Calculated properties

The 15 O atoms (those within 4 Å of the defect) at an O vacancy holding two H (charge 0; as two H on metals; the missing O was bonded to 2 In, 1 Ga and 1 Zn; nearest metals Ga at 1.7 Å, Zn at 2.1 Å, In at 2.5 Å, In at 2.8 Å and Ga at 2.9 Å) in a-InGaZnO4 at a low density of 5.53 g/cm³ was studied in r2SCAN meta-GGA (remark: not checked against measurements; a learned potential made the glass), where its average defect-induced change in the initial-state O 1s binding energy of the same atoms equals -0.10 eV.
the reaction CH3CH2OH* + F* → CH3CH2O* + HF* on Mo(110) precovered with 10.7 F per nm² (1.12 nm² of surface per periodic cell) was studied in r2SCAN+rVV10//rev-vdW-DF2 (remark: the same calculation in rev-vdW-DF2 missed its lab check on clean surfaces' barriers; the layer has a lower arrangement that the search missed), where its transition-state energy relative to that on the clean surface, both referenced to the gas phase equals 0.33 eV.
The reaction HfCpCl3 → C5H4Cl3Hf* + H* (by C-H scission; HfCpCl3 = trichloro(cyclopentadienyl)hafnium) at a full inhibitor layer of acetic acid (bound by AcOH → C2H3O2* + ½ H2; 7.4 per nm²), less one molecule per cell, on bare W(110) slab (cell footprint 1.48 nm²) was studied in rev-vdW-DF2//r2SCAN+rVV10 (remark: not checked against measurements; from a constrained structure, not a true saddle), where its ΔE_TS (vs. separated reactants) equals 3.52 eV, its activation energy E_a referenced to the adsorbed state equals 3.87 eV and its inhibitor-induced shift in transition-state energy (inhibited minus uninhibited surface, each at its best site) equals 5.97 eV.
the gas-phase dissociation InH(OMe)2 → In(OMe)2 + H was studied in ωB97M-V//ωB97X-D3(BJ) (remark: not checked against measurements), where its bond dissociation energy at 0 K equals 2.92 eV.
W on the Si site at the coincidence interface between tetragonal WSi2(110) and Ta-terminated TaN(0001) in the WC structure (0.71 nm² per antisite atom, 4:9 surface unit cells, rotation angle 0.2°, misfit strains of 3.1% and 2.3% taken up by TaN) was studied in DFT (PBEsol) (remark: not checked against measurements; an idealized interface, with no sites tried inside the TaN), where its min E_seg vs. substitutional solute in bulk WSi2 (E_seg < 0: segregation favored) equals -3.04 eV.
HfCl4 adsorbed on bare Cu(111) (coverage 1.14 per nm², intact) was studied in r2SCAN+rVV10, where its shortest bond from adsorbate Hf to surface Cu equals 2.50 angstrom, its shortest bond from adsorbate Cl to surface Cu equals 2.43 angstrom and its largest change in d(Hf–Cl) from the free to the adsorbed molecule equals 0.177 angstrom.
Within RPBE//rev-vdW-DF2, the reaction Ru(acac)3(g) + 6 Al(CH3CH(CH2)CH3)3(g) → RuAl6(s) + Hacac(g) + 2 CH3CHCHC(CH3)O(g) + 18 CH3C(CH2)CH3(g) + 11/2 H2(g) + 2 H2O(g) (Hacac: acetylacetone (enol), acac: acetylacetonate) (remark: this method missed its lab check, putting depositions too far uphill) is found to have an electronic reaction energy ΔE_r of 4.11 eV, a ΔG at 200 °C with each gas at 1 bar of -13.84 eV, a ΔG at 300 °C with each gas at 1 bar of -17.13 eV and a ΔG at 400 °C with each gas at 1 bar of -20.42 eV.
O interstitial near the amorphous HfO2/amorphous InGaZn4O7 interface (0.5 Å into the amorphous InGaZn4O7 from interface 1, bonded to 1 Ga + 1 Hf + 1 O at charge 0, bonded to 1 Ga + 1 Hf + 2 Zn at charge -2) was studied in HSE06 hybrid DFT (remark: one site in one model; the glass itself may hold the carrier; this method missed its lab check), where its (0/-2) charge transition level above the VBM of amorphous InGaZn4O7 equals 1.96 eV, its CTL (0/-2) depth below the a-InGaZn4O7 CBM equals 0.51 eV, its (0/-2) charge transition level above the VBM of amorphous HfO2 equals 1.66 eV and its CTL (0/-2) depth below the a-HfO2 CBM equals 3.89 eV.
Within HSE06 hybrid DFT, substitutional As neighboring substitutional Pt in Si (q = 0, S = 1/2, approximate Cs symmetry) is found to have a combined contribution of all arsenic atoms to the net spin magnetisation of 0.01 electrons, a combined contribution of all platinum atoms to the net spin magnetisation of 0.24 electrons and a combined contribution of all silicon atoms to the net spin magnetisation of 0.74 electrons.
CHNH adsorbed on Si-terminated HfSi(210) (axes b < c < a) was studied in optB88-vdW//rev-vdW-DF2 (remark: the same calculation in rev-vdW-DF2 missed its lab check), where its energy of formation from CH4(g), NH3(g) and H2(g) equals 0.92 eV.
the N-for-O substitution in amorphous In-Zn oxide with 1 In to every 2 Zn (mean across sites) was studied in DD-PBE0 (remark: a learned potential made the glass; not checked against measurements, and a related check on crystals missed), where its O vacancy filling energy relative to ½N2 (q = 0 empty, q = -1 filled, E_F at the CBM, negative if exothermic) equals 0.79 eV and its O vacancy filling energy relative to ½N2 (q = +2 empty, q = -1 filled, E_F at the CBM, negative if exothermic) equals 0.38 eV.
(Mo_Te–V_Te) pair, both in one Te plane, in free-standing trigonal-prismatic (2H) monolayer MoTe2 was studied in HSE06 hybrid DFT (remark: the same atoms are lower as another defect; such values missed their lab check), where its trap level E_t − E_v (+/0) equals 0.20 eV, its trap depth E_c − E_t (+/0) equals 1.37 eV, its position of the +1/0 defect transition level relative to E_vac equals -5.02 eV, its trap level E_t − E_v (0/−) equals 0.86 eV, its trap depth E_c − E_t (0/−) equals 0.71 eV and its position of the 0/-1 defect transition level relative to E_vac equals -4.36 eV.
Within HSE06 hybrid DFT, a vacancy of Te beside a vacancy of Te across the layer in free-standing monolayer 2H-WTe2 (remark: such sites, shapes and spins missed their lab check) is found to have a total magnetic moment (spin only) in charge state 0 of 0.0 Bohr magnetons, a total magnetic moment (spin only) in charge state -1 of 1 Bohr magnetons and a total magnetic moment (spin only) in charge state -2 of 0.0 Bohr magnetons.
Within PBE0-D3(BJ)//ωB97X-D3(BJ), the gas-phase ligand exchange Pt(acac)2 + Al(CH3)3 → Pt(acac)(CH3) + Al(acac)(CH3)2 (acac: acetylacetonate) (remark: not checked against measurements) is found to have a 298 K reaction enthalpy of -48.4 kJ/mol.
Within r2SCAN meta-GGA, an O-vacancy complex with 2 N in place of 2 neighboring O, near the interface between amorphous Al2O3 and the amorphous InGaZn4O7 beneath it (depth in a-Al2O3 = 0.1 Å, relative to interface 1) (remark: one site in one model; shallow levels aren't counted; the defect moves or rebonds away from this site; includes a wider rearrangement of the stack) is found to have a stable charge state at the VBM of amorphous InGaZn4O7 of 4 e and a q(E_F = E_CBM), a-InGaZn4O7 of 0.00 e.
Within harmonic transition-state theory on optB88-vdW//rev-vdW-DF2, the loss of one Cl atom from adsorbed TiNCl3 to the N/Ti-terminated TiN(100) surface, leaving TiNCl2* and Cl* (remark: the same calculation in rev-vdW-DF2 missed its lab check on barriers) is found to have a log10 of the forward rate constant in s⁻¹ at 200 °C of 6.0, a log10 of the forward rate constant in s⁻¹ at 300 °C of 7.2, a log10 of the forward rate constant in s⁻¹ at 400 °C of 8.0 and a log10 of the reverse rate constant in s⁻¹ at 300 °C, per site at unit coverages of 8.9.
an isolated pair of neutral Ti and In atoms (lowest electronic state found, relative to the separate atoms) was studied in scalar-relativistic ωB97M-V (remark: not checked against measurements), where its interaction energy ΔE_int at 0.6 Å equals 1027.8 eV, its interaction energy ΔE_int at 0.7 Å equals 587.5 eV, its interaction energy ΔE_int at 0.8 Å equals 355.8 eV, its interaction energy ΔE_int at 0.9 Å equals 227.0 eV, its interaction energy ΔE_int at 1 Å equals 150.1 eV and its interaction energy ΔE_int at 1.1 Å equals 101.1 eV.
Within PBE0-D3(BJ)//ωB97X-D3(BJ), gaseous BH(NH3) (name: amminehydridoboron) (remark: not checked against measurements; a ground state's spin is unsure; the ion is at best metastable; a dipole-bound anion wouldn't show in this basis) is found to have an adiabatic electron affinity (optimised anion fragmented but still loosely held together) of -0.14 eV.
calcium- and zirconium-codoped wurtzite GaN, with 4.17% and 4.17% of cation sites occupied, respectively (stress-free, Ga44Ca2Zr2N48 SQS supercell, one configuration) was studied in r2SCAN meta-GGA (remark: not checked against measurements), where its √(C_33^D/ρ) equals 7.67 km s⁻¹.
Within scalar-relativistic r2SCAN, an isolated pair of neutral Mg and Cu atoms (lowest electronic state found, relative to the separate atoms) (remark: not checked against measurements) is found to have an interaction energy ΔE_int at 0.45 Å of 937.0 eV, an interaction energy ΔE_int at 0.5 Å of 688.0 eV, an interaction energy ΔE_int at 0.6 Å of 395.2 eV, an interaction energy ΔE_int at 0.7 Å of 240.3 eV, an interaction energy ΔE_int at 0.8 Å of 145.9 eV and an interaction energy ΔE_int at 0.9 Å of 87.51 eV.
w-Al0.75Sc0.25N with mutually compensating cation and nitrogen vacancies (4.17% and 4.17% of the respective sublattices) (stress-free, Al34Sc12N46 SQS supercell, one configuration) was studied in r2SCAN+rVV10, where its a-axis length equals 3.246 angstrom and its unit-cell dimension along the c axis equals 4.935 angstrom.
The reaction Ti-O + NH3 → Ti-NH2 + H-O of one molecule with one Ti-O bond in vitreous TiO2 (one bond selected for low E_TS, r = 1.92 Å, CN(attacked Ti) = 5 O, CN(leaving O) = 3 Ti, θ(Ti–O–Ti) = 105° and 114° relative to the bond) was studied in r2SCAN on r2SCAN+rVV10 geometries (remark: the same calculation in r2SCAN+rVV10 missed its lab check on reaction energies; a learned potential made the glass; other bonds change too; the search is unsure in glasses with a metal; the attacked bond doesn't fully break), where its energy of the product minus that of the free molecule plus the empty glass equals 0.40 eV.
Within r2SCAN-D4//PBE0-D3(BJ), the gas-phase reaction TiF4(C2H4) → TiF4 + C2H4 (remark: not checked against measurements; a ligand is only loosely held) is found to have a bond-breaking enthalpy at 298 K of 15.1 kJ/mol.
Within HSE06 hybrid DFT, F_O in amorphous In-Ga-Zn-O (In:Ga:Zn = 4:1:1) (O site originally coordinated by three In atoms at 2.11, 2.11 and 2.11 Å) (remark: a learned potential made the glass; not checked against measurements; one site in one model; may include the glass's own relaxation; in a larger cell the conduction band may take its electrons) is found to have a trap depth E_c − E_t (+/−) of -0.95 eV.
layered hexagonal AlN doped with 50 cat% Cr, held flat (stress-free, Al24Cr24N48 SQS supercell, one configuration) was studied in r2SCAN meta-GGA (remark: not checked against measurements; an electronic state is unsure; a structure has almost no gap, so the k-mesh may be too coarse; sensitive to the k-mesh or electronic state), where its E − E_wz equals -8.9 meV per formula unit.
Within r2SCAN-D4//ωB97X-D3(BJ), the gas-phase reaction Ru(cyclo[CHCHCHCHN])(EtCp) + SiH(NH2)3 → RuH(EtCp) + Si(NH2)3(cyclo[NCHCHCHCH]) (second reactant: a molecular model of a hydride on nitride; surface modeled: silicon nitride) (remark: not checked against measurements) is found to have a 298 K reaction enthalpy of 186.4 kJ/mol.
Within scalar-relativistic Hartree-Fock, the H + In system (two neutral atoms in free space) (lowest electronic state found, head-on collision, vs. center-of-mass energy) (remark: not checked against measurements) is found to have an apsis of the collision at 1 eV of 1.297 angstrom, an apsis of the collision at 3 eV of 1.192 angstrom, an apsis of the collision at 10 eV of 0.995 angstrom, an apsis of the collision at 30 eV of 0.759 angstrom, an apsis of the collision at 100 eV of 0.523 angstrom and an apsis of the collision at 300 eV of 0.3529 angstrom.
the Al adatom on Al-terminated L12 Al3Lu(110) (non-reconstructed surface, lowest-γ termination) was studied in DFT (PBEsol) (remark: not checked against measurements; this ideal face wouldn't be stable in equilibrium), where its effective formation energy, measured from the perfectly stoichiometric bulk crystal at 300 °C equals 0.12 eV.
Within r2SCAN meta-GGA, an O atom occupying an As lattice site neighboring a Si atom occupying an As lattice site in AsGa (q = 0) is found to have an avg. Bader charge (4 As sites, 5.1 Å from defect center) of -0.67 e and a net atomic charge from Bader analysis for one As atom 5.8 Å from the center of the defect of -0.67 e.
Within transition-state theory on r2SCAN+rVV10, the reaction O-H* + InCp → O-In* + CpH (InCp = (cyclopentadienyl)indium) on amorphous SiO2 with 4.1 OH/nm² (10 Pa gas pressure, 1.45 nm² cell) (remark: this method missed its lab check on sticking probabilities; one patch of a glass that a learned potential made; the adsorbed and transition states count from slightly different forms of the surface; the slab has a lower form) is found to have a log10 of the net rate per site in s⁻¹ at 150 °C, for this reaction in the absence of competing ones of 1.6, a log10 of the net rate per site in s⁻¹ at 250 °C, for this reaction in the absence of competing ones of 1.5, a log10 of the net rate per site in s⁻¹ at 350 °C, for this reaction in the absence of competing ones of 1.4 and a log10 of the net rate per site in s⁻¹ at 450 °C, for this reaction in the absence of competing ones of 1.4.
Within scalar-relativistic LDA, an isolated pair of neutral Zr and Tl atoms (lowest electronic state found, head-on collision, by centre-of-mass energy) (remark: not checked against measurements) is found to have an apsis of the collision at 300 eV of 0.981 angstrom, an apsis of the collision at 1000 eV of 0.735 angstrom and an apsis of the collision at 3000 eV of 0.535 angstrom.
Cu2MgY2 (#127) (r2SCAN-relaxed structure) was studied in PBEsol + Boltzmann transport with a constant mean free path (remark: the same calculation in r2SCAN missed its lab check; the mean Hall coefficient's sign depends on the scattering that is assumed), where its low-field Hall coefficient R_0 for H ∥ a at T = 295 K equals -0.173 ×10⁻¹⁰ m³/C, its 295 K low-field ordinary Hall coefficient (B along c, electrons negative, holes positive) equals 0.051 ×10⁻¹⁰ m³/C and its direction-averaged initial slope dρ_H/dB of the ordinary Hall resistivity at 295 K (negative if electron-like) equals -0.098 ×10⁻¹⁰ m³/C.